DFT results

Task: estimate the r²SCAN+rVV10 result for the aminated (001) face of monoclinic-phase HfO2 carrying 3.8 bridge-bonded NH2 and 3.8 bridge-bonded OH per square nanometer, after adsorbing 0.9 molecules of HF per square nanometer (1.05 nm² cell) (remark: a rebuilt layer, which a real surface needn't reach; from a provisional projection; the starting surface has a lower form).
Answer: ⟨ICOHP⟩ of F–Hf bonds, added F bound to 2 Hf -3.73 eV and mean ICOBI per F–Hf bond, added F with 2 Hf neighbors 0.37